Simulation summary

Crystal, Space group, Case, Method, Remark, Result
ScZn3AlO6, "R3m, rhombohedral", at 3 GPa, r²SCAN, -, directionally averaged hole effective mass (harmonic mean) 1.202 m0
MgCdHg2Se4, "P4mm, tetragonal", -, PET-MAD-S 1.6 (machine-learned potential), -, softest optical mode frequency at q = 0 (negative if unstable) 34.40 1/cm
WMnPd4, "P4/mmm, tetragonal", -, PBEsol+SOC, not the ground state, net spin moment 0.7 μB per atom
Co4Ni5, "I4/mmm, tetragonal", -, SOGGA, -, net spin moment 1.1 μB per atom
C2N2O6S2, "C2/c, monoclinic", at 3 GPa, LDA, -, electron effective mass m* 3.08 m0
EuMgAl3, "I-4m2, tetragonal", -, SevenNet-0 (machine-learned potential), -, formation enthalpy -0.2 eV per atom
Ti4Nb5, "P-3m1, trigonal", -, HSE06, -, N(E) within ~0.2 eV of EF 1.214 states/eV per atom
Li8SnSiO8, "Amm2, orthorhombic", -, DD-RSH-CAM, -, calculated Eg (direct) 7.502 eV
CH5NSe2, "Pc, monoclinic", at 4 GPa, HSE06+D3, -, ρ 2.933 g/cm3; average nearest-neighbour interatomic distance 1.216 angstrom; average distance from the Se site to its first coordination shell 1.804 angstrom
zinc-blende MnTe, -, -, LDA, -, net spin moment 2.3 μB per atom
NiGe, "P213, cubic", +1% uniaxial strain along [111], r²SCAN, -, calculated E_gap 0.0 eV
Sc2HfPd, P4/mmm, -, r²SCAN, -, formation enthalpy -0.4 eV per atom
C8H2F4O4, "C2/m, monoclinic", -, vdW-DF-cx, -, calculated E_gap 4.0 eV
FeRu6Sb, P4/mmm, -, PBEsol, -, calculated E_gap 0.0 eV
RbMgCuTe2, "I-4m2, tetragonal", +2% uniaxial strain along [110], OFR2, -, "strain energy 0.930 meV per atom; σ (uniaxial, tension positive) 0.471 GPa"
Nb3Cr3Ge2, R32, -, MS-B86bl, -, cell volume per atom 14 Å3/atom
Pt10SeS7, "P1, triclinic", -, r²SCAN, -, formation enthalpy -0.4 eV per atom
TiSe2, Pa-3, -, TM, doubtful: it includes the strain energy of another functional's geometry, energy relative to the 1T phase 319.7 meV per atom
orthorhombic tridymite (SiO2), C2221, -, PBEsol, doubtful, directionally averaged hole effective mass (harmonic mean) 2.409 m0
CsAgAu2Se2, "C2/m, monoclinic", +1.6% biaxial strain in the (001) plane, HSE06, -, calculated E_gap 2.7 eV
MnNi3S4, P-43m, -, PBEsol, -, formation enthalpy -0.6 eV per atom
Ti5In, "Cmmm, orthorhombic", -, r²SCAN, -, first-shell In bond distance (max.) 2.988 angstrom
SrZn4Sn, F-43m, -, PET-OMAD-S (machine-learned potential), -, softest optical mode frequency at q = 0 (negative if unstable) 64.19 1/cm
SrNa2SiTe4, "I222, orthorhombic", on the lattice of SrAg2SiTe4, HSE06, -, calculated Eg (direct) 1.622 eV